Calculated properties

crystal & space group & case & method & remark & result & experimental value \\
\hline
ZnMnMgN$_{3}$ & Cc, #9 & biaxial ε$_{∥}$ = -2.4%, (100) plane & PBE & - & longest Mg–neighbour distance in the first coordination sphere 2.102 Å; (100) out-of-plane strain 2.215 % & - \\
L12 CuAu$_{3}$ & - & - & r2SCAN & - & unit-cell parameter a 4.013 Å; ρ 16.81 g/cm^3; average nearest-neighbor distance 2.838 Å; minimum distance from Cu to its nearest neighbors 2.838 Å; longest Cu–neighbour distance in the first coordination sphere 2.838 Å & a = 3.985 Å (cP4) \\
Pd6AlBi & P4/mmm & -0.5% uniaxial strain along [001] & PBEsol & doubtful & density of states within about 0.2 eV of the Fermi energy 0.313 states/eV per atom & - \\
NbRu$_{2}$N$_{3}$ & P-3m1, #164 & - & SevenNet-0 (machine-learned potential) & doubtful: it relaxed to a cell whose proportions differ from the given one's by over 8%; without LO-TO splitting & ω$_{max}$(Γ) 574 cm^-1 & - \\
Nb2O5 & I4/mmm & - & r2SCAN & - & calculated band-gap energy 1.40 eV & Nb2O5 (phase not stated): band gap 3.4 eV (approximate) \\
Pb$_{2}$OS & P-4m2, #115 & - & r2SCANh & - & calculated direct band gap 1.333 eV & - \\
FeTiSb & F-43m, #216 & - & PBEsol & - & bulk modulus B 136 GPa & - \\
GeSSe & P3m1, #156 & lattice fixed to that of SnSSe & LDA & without LO-TO splitting & ω$_{max}$(Γ) 308 cm^-1 & - \\
Fe$_{2}$Mn$_{3}$O$_{6}$ & P1, #1 & - & PBE+U & - & net magnetic moment μ 0.00 μ_B/atom & - \\
Sn$_{2}$NiCu$_{2}$Ag$_{3}$ & Amm2, #38 & - & PBEsol & - & unit-cell parameter a 4.447 Å; cell length b 5.654 Å; c lattice constant 10.10 Å; ρ 9.765 g/cm^3; average nearest-neighbor distance 2.698 Å; minimum distance from Cu to its nearest neighbors 2.606 Å & - \\
CuVAsO6 & Cc & - & PBE & - & calculated band-gap energy 0.00 eV & - \\
tetragonal ordered Rb$_{0.5}$Na$_{0.5}$PbCl$_{3}$ & P4/mmm & under 6 GPa & BLYP & - & directionally averaged hole effective mass (harmonic mean) 0.540 m₀ & - \\